Simulation summary

We ran HSE06 on Hf2RhRu [P4/mmm] and found that its computed bandgap is 0.00 eV.

When CaRh3GaGe [P-6m2] is calculated with GGA-PBEsol, the atomic volume is 16.8 A^3/atom.

We ran rVV10 on I6Li2Te [P-31m] and found that its frequency of the lowest Γ-point optical mode (negative values denote imaginary frequencies) is 46.77 cm^-1.

When S3TeZr2 [P3m1] is calculated with r²SCAN+D3(BJ), the atomic volume is 24.7 A^3/atom.

When ClSbSr4Te2 [I4/mmm] (biaxially strained by +2.4% in the (100) plane) is calculated with r²SCAN (remark: without LO-TO splitting), the maximum zone-center phonon frequency (no LO-TO splitting) is 145 cm^-1.

When CdZn6S7 [R3m] (+3.6% shear strain between [11-20] and [0001]) is calculated with r²SCAN, the frequency of the lowest Γ-point optical mode (negative values denote imaginary frequencies) is 30.44 cm^-1.

We ran PET-OMat-S (machine-learned potential) on AgGeSe4Tl [I-4] and found that its heat of formation is -0.23 eV per atom.

When CrTa5 [P4/mmm] is calculated with GGA-PBEsol, the DOS within ~0.2 eV of E_F is 1.242 states/eV per atom, the isotropic shear modulus μ (Hill approximation) is 43.83 GPa, the E_VRH is 123.0 GPa, the C11 is 310.6 GPa, the C12 is 161.0 GPa and the C13 is 167.9 GPa.

We ran OFR2 on Sr2Au3Ga [Pmm2] and found that its atomic volume is 24.5 A^3/atom.

We ran GGA-PBEsol on HNZr [F-43m] and found that its bulk modulus K is 204 GPa.

As measured, unstrained MgSe (zinc blende, F-43m) has a band gap of 4.05 eV (300 K). We ran TASK on zinc-blende MgSe [F-43m] (biaxially strained by +1% in the (110) plane) and found that its computed bandgap is 4.97 eV.

We ran r²SCAN+rVV10 on Sb4Se7Sn [P-3m1] and found that its a-axis length is 4.059 angstrom, its cell length c is 22.78 angstrom, its crystal density is 5.919 g/cm3 and its mean nearest-neighbour distance is 2.851 angstrom.